First-principles data

1. Mo(110) with no preadsorbed species, band of the C-H stretch of CH bonded to two C and Mo (the higher in wavenumber of 2 such; 2 modes per cell) at the reacting site after the step aniline → NHPh* + H* (aniline dissociates at a bond to H), 1.1 nm² supercell: rev-vdW-DF2 (remark: the product may have lower forms) mean length of the bonds involved in the stretch 1.094 Å
2. polar orthorhombic (Pca21) ZrO<sub>2</sub> with Al on 6.25% of the cation sites and Cl on 3.12% of the anion sites, fully relaxed, single Zr<sub>30</sub>Al<sub>2</sub>O<sub>62</sub>Cl<sub>2</sub> SQS: r²SCAN+rVV10 cell volume divided by the number of cation sites 34.39 Å3, ⟨δ<sub>polar</sub>⟩ of the anions from fluorite sites 0.232 Å
3. amorphous ternary oxide containing indium and gallium in a mole ratio of 1 to 2, O atom (bonded to 1 In and 2 Ga at 1.85 to 2.18 Å), defect-free, melt-quenched sample 6: HSE06 on r²SCAN geometries (remark: such values missed their lab check; a learned potential made the glass) ¹⁷O NMR quadrupolar coupling parameter C_Q 4.43 MHz
4. TiCl<sub>4</sub>* → TiCl<sub>3</sub>* + Cl* on Al<sub>3</sub>Ti(110), Al-terminated, 3.6 CH<sub>3</sub>CH(CH<sub>2</sub>)CH<sub>3</sub> nm⁻² precoverage, 1.4 nm² surface supercell: harmonic transition-state theory on optB88-vdW//rev-vdW-DF2 (remark: the same calculation in rev-vdW-DF2 missed its lab check on clean surfaces' barriers; the layer rearranges into a higher form than its reference, and a lower one may exist; getting through the layer probably has a higher barrier; may be too fast, as any rise to the separated fragments isn't counted) log10 k<sub>fwd</sub> (s⁻¹) at 200 °C -1.3, log10 k<sub>fwd</sub> (s⁻¹) at 300 °C 0.7, log10 k<sub>fwd</sub> (s⁻¹) at 400 °C 2.1, log10 of the reactive sticking probability at 300 °C, assuming no blocking by the layer -8.1
5. gaseous GeHBr, name: bromogermylene: binary-encounter-Bethe (BEB) theory on G0W0 levels//ωB97X-D3(BJ) (remark: this method missed its lab check) total electron-impact ionization cross section at the peak 8.94 Å²
6. 4H-SiC [P6<sub>3</sub>mc, hexagonal], pair made of P replacing Si and vanadium replacing Si, lowest formation energy configuration for each q: DD-r²SCAN (remark: not checked against measurements) minimum principal component of the elastic dipole tensor for q = 0 (positive = expansive) 1.8 eV, intermediate eigenvalue of the elastic dipole tensor in charge state 0 (positive for lattice expansion) 5.2 eV, maximum eigenvalue of the elastic dipole tensor P<sub>ij</sub> for q = 0 (positive = expansive) 7.9 eV
7. bare rutile TiO2(110), ordered monolayer of the phosphonic acid C7H9O3P (R-PO(OH)2 → RPO3H* + H*, R = benzyl, H* on a surface anion), 2.61 molecules per nm², 1 per cell: optB88-vdW on rev-vdW-DF2 geometries (remark: not checked against measurements; sensitive to the slab's thickness) SAM formation energy per molecule vs the unfunctionalized surface and gas-phase precursor (negative if exothermic) -3.13 eV
8. amorphous In-Ga oxide (In:Ga = 1:5), O atom (bonded to 2 In and 1 Ga at 1.86 to 2.26 Å), defect-free, quenched sample 3: HSE06 on r²SCAN geometries (remark: such values missed their lab check; a learned potential made the glass) ¹⁷O NMR quadrupolar coupling parameter C_Q 4.15 MHz
9. amorphous In-Ga oxide (In:Ga = 1:1), O atom (bonded to 3 In and 1 Ga at 1.99 to 2.26 Å) (the lower in coupling of 2 such), defect-free, quenched sample 6: HSE06 on r²SCAN geometries (remark: such values missed their lab check; a learned potential made the glass) ¹⁷O NMR quadrupolar coupling parameter C_Q -2.05 MHz
10. rutile SnO2 [P42/mnm], Cd on Sn's site, charge -1, spin 1/2, about C2h symmetry, nucleus: Sn with 6 O at 2.01 to 2.08 Å, 3.63 Å from the atom with the most spin, mean of 4 alike: r²SCAN on HSE06 geometries (remark: the isotropic part lacks core polarization) isotropic component of the tin-119 hyperfine tensor 58.9 MHz, ¹¹⁹Sn dipolar hyperfine coupling T (A∥ = a<sub>iso</sub> + 2T) -1.48 MHz
11. gaseous SnH3(NCO), name: trihydrido(isocyanato)tin: binary-encounter-Bethe (BEB) theory on Hartree-Fock orbitals with an ωB97M-V threshold (remark: this method missed its lab check) total electron-impact ionization cross section at the peak 8.67 Å²
12. β-Si<sub>3</sub>N<sub>4</sub>(0001) substrate with reactive-site densities of 6.0 NH<sub>2</sub>/nm² and 6.0 NH/nm², reaction N-H* + Co(iPr-amd)2 → N-Co(iPr-amd)* + HiPr-amd (first ligand exchange; iPr-amd = N,N'-diisopropylacetamidinato), surface cell area 1.50 nm²: RPBE//r²SCAN+rVV10 (remark: not checked against measurements) desorption energy E<sub>des</sub> (gaseous product) -1.22 eV
13. the reaction Si3H8* → SiH3SiH2SiH2* + H* on Ni/Si-terminated NiSi(111) precovered with 1.9 dmap per nm², 1.54 nm² cell, dmap: 1-dimethylamino-2-propoxide: harmonic transition-state theory on RPBE//rev-vdW-DF2 (remark: the layer has a lower arrangement that the search missed; getting through the layer probably has a higher barrier; no saddle, as the path falls straight to the products) log10 of the reactive sticking probability at 300 °C, assuming no blocking by the layer -9.1
14. hydroxylated α-Al2O3(0001), with 15.3 bridging OH per nm², Cl atom (in Cl2Sb; bonded to Sb; accepting an H bond from O; one of 2 alike) of the adsorbed product of the step O-H* + SbCl3 → O-SbCl2* + HCl, coverage 0.73 per nm²: r²SCAN ΔSCF on r²SCAN+rVV10 geometries (remark: its lab check passed, but had no case like this; the product may have lower forms; less sure, as electrons probably drifted into a level that the hole pulls down) Cl 2p3/2 binding energy (referenced to the vacuum level of the adsorbate-free surface, calibrated to one measured line) 202.57 eV
15. the reaction SiH3CH3* → SiH2CH3* + H* on Si-terminated PtSi(011) (axes b < a < c) precovered with 15.8 Si per nm², 1.58 nm² cell: rev-vdW-DF2 (remark: not checked against measurements; the surface itself rearranges; the layer rearranges into a lower form than its reference; an adsorbed state may be short-lived; the search may have missed a lower arrangement of the layer) reaction energy with each species adsorbed separately -1.26 eV
16. the reaction SiH3Cl* → SiH2Cl* + H* on Si-terminated Mo3Si(110) precovered with 17.0 O per nm², 1.35 nm² cell: r²SCAN+rVV10//rev-vdW-DF2 (remark: the same calculation in rev-vdW-DF2 missed its lab check on clean surfaces' barriers; the surface itself rearranges; the layer rearranges into a lower form than its reference; it may split as it lands; the layer has a lower arrangement that the search missed; counts from the reactant's rearranged layer; the top may be too high, as its layer is in a higher form than the reactant's; the search may have missed a lower arrangement of the layer; may include a further rebuilding of the surface; only an estimate, as no saddle converged) activation energy (E<sub>a</sub>) relative to the adsorbed reactant state 4.65 eV
17. the aqueous cleavage of the Si-N bond of Si(NH2)2-NH in the ring Si(NH2)2NH(SiH2NH)3 (a cluster model of silicon nitride) by water (helped by H3PO4), 3 further explicit waters, etchant at 1 mol/L, an alternative to the lowest path found, associative path: r²SCAN-D4/SMD//B3LYP-D4 (remark: this method missed its lab check; ωB97M-V's Si-N barriers are far below those from measured etch rates) Δ‡G at 25 °C (greatest increase from the reactants or any preceding local minimum) 62.3 kJ mol⁻¹
18. amorphous ternary oxide containing indium and zinc in a mole ratio of 2 to 1, O atom (bonded to 2 In and 2 Zn; 2.77 Å from the defect) at two interstitial H from a split H2 (charge 0; as one H on metal and a hydroxyl; the metals nearest to either H are Zn at 1.8 Å, In at 2.0 Å, Zn at 2.5 Å, In at 2.6 Å and In at 2.6 Å): LAK on r²SCAN geometries (remark: such values missed their lab check; a learned potential made the glass) ¹⁷O NMR quadrupolar coupling parameter C_Q -3.57 MHz
19. the gas-phase abstraction Sn(CH3)4 + OH → Sn(CH2)(CH3)3 + H2O: ωB97M-V//ωB97X-D3(BJ) Eckart tunneling coefficient of the highest-lying transition state at 100 °C 1.1, Eckart tunneling coefficient of the highest-lying transition state at 200 °C 1.1, Eckart tunneling coefficient of the highest-lying transition state at 300 °C 1.1, Eckart tunneling coefficient of the highest-lying transition state at 400 °C 1
20. amorphous ternary oxide containing indium and gallium in a mole ratio of 2 to 1, O atom (neighbours Ga at 2.03 Å (which has 6 O), In at 2.06 Å (6 O), In at 2.14 Å (6 O), In at 2.65 Å (6 O)), quenched structure 3, no defects, broadening of 1 eV, energy axis shifted so the ZnO peak matches experiment: r²SCAN with a full core hole (remark: such values missed their lab check; a learned potential made the glass) oxygen K-edge XAS onset (0.25 Mb cross-section threshold) 531.47 eV, O K-edge absorption centroid position in the 528–548 eV window 538.27 eV, photon energy of the 1st of 3 absorption maxima at the oxygen K edge 533.2 eV, O K-edge NEXAFS peak energy (2nd peak out of 3) 535.4 eV, O K-edge absorption peak energy (3rd of 3 peaks) 537.5 eV
21. gaseous As(SiH3)2, name: bis(silyl)arsenic: binary-encounter-Bethe (BEB) theory on G0W0 levels//ωB97X-D3(BJ) (remark: not checked against measurements) electron energy at the peak of the ionisation cross section 56 eV
22. (111) CaF<sub>2</sub> surface, reaction CaI* + F* + HI(g) → CaI2* + HF(g) at a top Ca atom (originally bonded to 7 F), surface unit cell of 1.52 nm²: HSE06-D3(BJ)//r²SCAN+rVV10 (remark: not checked against measurements; a state may be metastable) reaction energy for uptake of the ligand -0.27 eV
23. an extra Mo atom in amorphous MgSiO3, charge +1, mean over cells' lowest sites: r2SCAN meta-GGA (remark: this method missed its lab check; a learned potential made the glass) distance from Mo to its nearest neighbor 2.14 Å
24. wet-etch step in which H<sub>3</sub>PO<sub>4</sub> in water breaks the Ga-P bond of the GaP cluster model GaCl<sub>2</sub>(H<sub>2</sub>O)-PH<sub>2</sub>, 3 additional explicit waters, etchant concentration 1 mol/L, via initial coordination of the entering group to the metal: PBE0-D3(BJ)/SMD//B3LYP-D4 (remark: this method missed its lab check; in ωB97M-V/SMD it lies below a neighboring minimum, so is no barrier from that side; includes the metal's uptake of water; the metal may hold too few waters) Gibbs free energy of TS3 (Ga-P bond cleavage) relative to the separated reactants at 25 °C -1.8 kJ mol⁻¹
25. gas-phase dissociative electron attachment e⁻ + V(SiMe3)Cl3 → VCl3 + SiMe3⁻: B2GP-PLYP-D3(BJ)//ωB97X-D3(BJ) (remark: not checked against measurements; spin-contaminated) 0 K thermochemical limit for the reaction 0.85 eV
26. the gas-phase reaction RhCp(CO)(NCMe) → RhCp(CO) + MeCN, NCMe: acetonitrile: a collision-limit estimate on CCSD(T)//PBE0-D3(BJ) (remark: not checked against measurements; a ground state's spin is unsure) log10(k∞,max/s⁻¹) at 200 °C 2.8
27. amorphous ternary oxide containing gallium and zinc in a mole ratio of 1 to 1, O atom (bonded to 3 Ga at 1.87 to 1.89 Å), defect-free, melt-quenched sample 6: r2SCAN meta-GGA (remark: such values missed their lab check; a learned potential made the glass) ¹⁷O NMR quadrupolar coupling parameter C_Q 5.33 MHz, quadrupolar asymmetry 0.53
28. ZrHfO<sub>4</sub> [Pc, monoclinic], C<sub>O</sub>–Mg<sub>Hf</sub> center, ferroelectric orthorhombic phase with alternating (001) planes of Hf and Zr, q = -2, at the O site neighboring 2 Hf at 2.04–2.14 Å and 1 Zr at 2.17 Å: r2SCAN meta-GGA Bader charge on a single O atom at 3.8 Å from the defect centre -1.34 e, Bader charge on a single Zr atom at 4.2 Å from the defect centre 2.66 e
29. N on O's site near the interface of Al2O3 on GaN(0001), 1.1 Å into the amorphous Al2O3 from interface 1, the Ga face, (0001), of GaN against Al2O3, at a site bonded to 2 Al + 1 Ga: HSE06 hybrid DFT (remark: one site in one model; one charge is only metastable; the glass itself may hold the carrier; includes a wider rearrangement of the stack; not converged with the cell's size; this method missed its lab check; includes rebonding) vertical charge transition level above the GaN VBM (charge +4 → +3) 1.48 eV, ionic relaxation energy in charge state +3 after a vertical transition from charge state +4 1.61 eV, ΔQ = (Σ m<sub>i</sub> ΔR_i²)^½ between charge states +4 and +3 6.6 amu^½ Å
30. hydrated OH⁻ cleaving the Ge-Ge bond of Ge(OGeH<sub>3</sub>)<sub>2</sub>(GeH<sub>3</sub>)-GeH<sub>3</sub>, a cluster model of Ge under its native oxide, explicit solvation by 3 further H2O, 1 mol dm⁻³ etchant, by an associative mechanism: r²SCAN-D4/SMD//B3LYP-D4 (remark: this method missed its lab check; the change with temperature is unreliable; ωB97M-V's barriers for Ge and SiGe are far above those from measured etch rates) log10 of the per-bond transition state theory rate in s⁻¹ at 80 °C in 1 M etchant 2.8
31. non-polar orthorhombic (Pbcn) HfO2 with La on 6.25% of the cation sites and H on 3.12% of the anion sites, stress-free, one quasi-random Hf30La2O62H2 cell: r²SCAN+rVV10 effective coordination number of La 6.3, mean bond distance of La to its bonded neighbours 2.362 Å, effective coordination number of Hf 5.8, mean bond distance of Hf to its bonded neighbours 2.079 Å, effective coordination number of O 2.8, mean bond distance of O to its bonded neighbours 2.084 Å
32. free-standing rock-salt (Fm-3m) GaN(110) slab with 10 cation layers, double-sided adsorption, 5 H<sub>2</sub>O per side per (2×2) cell of 50 Å²: r²SCAN+rVV10 (remark: not checked against measurements) mean bond length of NH bound to 4 cations (inside the film) 2.10 Å, mean Bader charge of NH bound to 4 cations (inside the film) -1.15 e, mean d(O–cation) of interior O with 4 cation neighbours 2.08 Å, mean Bader charge of O bound to 4 cations inside the film -1.37 e